{"formula": "Sr2LuFeO6", "sg": "Fm-3m", "xc": "HSEsol", "remark": "not the ground state", "volume [Å³ per atom]": 12}
{"formula": "LaPd2Si", "sg": "R-3m", "case": "on the lattice of LaPd2Ga", "xc": "HISS", "remark": "without LO-TO splitting", "top optical phonon [cm⁻¹]": 237}